DFT results

When a Ta_Mg center in cubic ordered Mg0.75Cd0.25Te (P-43m) (ordered alloy) is calculated with DD-RSH-CAM, the distance from the Ta atom to its nearest neighbour, Te (charge +3) is 2.62 Å, the displacement of the Ta atom from the lattice site (charge +3) is 0.02 Å, the distance from the Ta atom to its nearest neighbour, Te (charge +2) is 2.68 Å, the displacement of the Ta atom from the lattice site (charge +2) is 0.01 Å, the distance from the Ta atom to its nearest neighbour, Te (charge +1) is 2.73 Å and the displacement of the Ta atom from the lattice site (charge +1) is 0.01 Å.